Calculated properties

compound	case	functional	remark	result
reaction Rh(C2H4)2(acac)* + H* → Rh(C2H4)2* + Hacac* on Rh(111)	Hacac: acetylacetone (enol), acac: acetylacetonate	harmonic transition-state theory on r2SCAN+rVV10//rev-vdW-DF2	the same calculation in rev-vdW-DF2 missed its lab check on barriers; only an estimate, as no saddle converged; the slab's lower magnetic state isn't used	common logarithm of the rate constant of the forward reaction in s⁻¹ per site, at 200 °C and unit coverages 2.6; common logarithm of the rate constant of the forward reaction in s⁻¹ per site, at 300 °C and unit coverages 4.8; common logarithm of the rate constant of the forward reaction in s⁻¹ per site, at 400 °C and unit coverages 6.3; log10 of the reverse rate constant in s⁻¹ at 300 °C, per site at unit coverages 5.8
Ru(CH₃)F₄* + H* → RuF₄* + CH₄* on Al-terminated RuAl(100)	-	harmonic transition-state theory on optB88-vdW//rev-vdW-DF2	the same calculation in rev-vdW-DF2 missed its lab check on barriers; the saddle is only one stage's, and another may be higher; a much lower path may exist; DFT didn't follow the whole path	common logarithm of the rate constant of the forward reaction in s⁻¹ per site, at 200 °C and unit coverages -3.8; common logarithm of the rate constant of the forward reaction in s⁻¹ per site, at 300 °C and unit coverages -0.9; common logarithm of the rate constant of the forward reaction in s⁻¹ per site, at 400 °C and unit coverages 1.1; log10 of the reverse rate constant in s⁻¹ at 300 °C, per site at unit coverages -4.9
cyclo[C(CHCH₂)CHCHCHCH]_ads → cyclo[C(CHCH)CHCHCHCH]_ads + H_ads at the molybdenum (110) surface	-	harmonic transition-state theory on RPBE//rev-vdW-DF2	-	log10 k_fwd (s⁻¹) at 200 °C 6.2; log10 k_fwd (s⁻¹) at 300 °C 7.4; log10 k_fwd (s⁻¹) at 400 °C 8.2; log10 of the reverse rate constant in s⁻¹ at 300 °C, per site at unit coverages 3.4
TiHNF* decomposition to TiHF* + N* on the mixed N–Ti termination of TiN(100)	-	harmonic transition-state theory on RPBE//rev-vdW-DF2	-	log10 k_fwd (s⁻¹) at 200 °C -19.6; log10 k_fwd (s⁻¹) at 300 °C -13.9; log10 k_fwd (s⁻¹) at 400 °C -9.9; log10 of the reverse rate constant in s⁻¹ at 300 °C, per site at unit coverages 11.4
elementary step H₂(ads) + F(ads) → HF(ads) + H(ads) on Ir(111)	-	harmonic transition-state theory on r2SCAN+rVV10//rev-vdW-DF2	the same calculation in rev-vdW-DF2 missed its lab check on barriers; a stray imaginary mode, so a lower structure may lie near; no saddle was found on the path	common logarithm of the rate constant of the forward reaction in s⁻¹ per site, at 200 °C and unit coverages 13.0; common logarithm of the rate constant of the forward reaction in s⁻¹ per site, at 300 °C and unit coverages 13.1; common logarithm of the rate constant of the forward reaction in s⁻¹ per site, at 400 °C and unit coverages 13.1; log10 of the reverse rate constant in s⁻¹ at 300 °C, per site at unit coverages 7.1
bond scission in cyclo[C(C(C)(CH₂))CCHC(CH₂)CHCH]* that forms cyclo[C(C(C)(CH₂))CCC(CH₂)CHCH]* and an adatom of H on Ru(101̄5)	-	harmonic transition-state theory on optB88-vdW//rev-vdW-DF2	the same calculation in rev-vdW-DF2 missed its lab check on barriers	log10 k_fwd (s⁻¹) at 200 °C 8.9; log10 k_fwd (s⁻¹) at 300 °C 9.7; log10 k_fwd (s⁻¹) at 400 °C 10.2; log10 of the reverse rate constant in s⁻¹ at 300 °C, per site at unit coverages 7.0
SiCl₃OCH₃_ads → SiCl₂OCH₃_ads + Cl_ads on silicon-terminated NbSi₂(101̄2)	-	harmonic transition-state theory on r2SCAN+rVV10//rev-vdW-DF2	the same calculation in rev-vdW-DF2 missed its lab check on barriers; DFT didn't follow the whole path	log10 k_fwd (s⁻¹) at 200 °C 5.6; log10 k_fwd (s⁻¹) at 300 °C 6.5; log10 k_fwd (s⁻¹) at 400 °C 7.2; log10 of the reverse rate constant in s⁻¹ at 300 °C, per site at unit coverages -5.7; log10 γ at 300 °C, γ = reaction probability per gas-surface collision -6.4
CH₃NH* → CH₃N* + H* on the N-terminated ε-TaN(101̄1) surface	-	harmonic transition-state theory on r2SCAN+rVV10//rev-vdW-DF2	the same calculation in rev-vdW-DF2 missed its lab check on barriers	log10 k_fwd (s⁻¹) at 200 °C 6.0; log10 k_fwd (s⁻¹) at 300 °C 7.3; log10 k_fwd (s⁻¹) at 400 °C 8.2; log10 of the reverse rate constant in s⁻¹ at 300 °C, per site at unit coverages -0.5